Calculated properties

crystal  system  method  remark  mean reaction energy (from zero up to this coverage) [eV]
AlN(10-10), bare before modification, with each of 1.1 N per nm² replaced by 3 Br  reaction N(surface) + 3 HBr(g) → 3 Br(surface) + NH3(g), in-plane supercell area: 0.93 nm2  HSE06//r²SCAN+rVV10  not checked against measurements  -4.69
initially bare diamond(100), with symmetric dimers (2×1), after adsorbing 4.0 O per nm²  reaction O(g) → O(surface), 1.01 nm² cell  r²SCAN+rVV10  this method missed its lab check on metals; a rebuilt layer, which a real surface needn't reach; its electronic state is in doubt; r2SCAN+rVV10's magnetism here may be an artefact  -5.74